unsupported 8-cation-layer (110) slab cleaved from ferroelectric o-HfO2 (Pca21), c as the polar axis, uptake of 5 H2O per surface in a 36 Å² cell | r2SCAN+rVV10 (remark: not checked against measurements) | surface stress σs parallel to the 5.04 Å side of the cell (+ tensile, − compressive): -1.22 N/m | surface stress component perpendicular to the 5.04 Å axis (positive in tension): -1.22 N/m | magnitude of the surface shear stress along the 5.04 Å cell edge: 0.02 N/m
unsupported 8-cation-layer (001) slab cleaved from ferroelectric o-Hf0.5Zr0.5O2 (Pca21), polar direction c, Hf/Zr/Hf/Zr plane sequence, per 26 Å² cell the positive face gains 1 F⁻ and the negative face has as many O replaced with F | r2SCAN+rVV10 (remark: not checked against measurements) | surface stress σs parallel to the 5.04 Å side of the cell (+ tensile, − compressive): 1.92 N/m | surface stress component perpendicular to the 5.04 Å axis (positive in tension): -0.38 N/m | magnitude of the surface shear stress along the 5.04 Å cell edge: 2.16 N/m